First-principles data

Within GW (G₀W₀@r²SCAN), La1 O8 Ta2 Y1 [No. 8] (1 + 1 superlattice) is found to have a calculated VBM–CBM gap of 5.20 eV.
ordered Cs1.5Rb0.5Sn2BiSb [No. 8] (1 + 1 superlattice) was studied in B1WC (remark: doubtful: the step to a band edge, which was taken from another method's bands, may not hold here), where its calculated VBM–CBM gap equals 0.54 eV.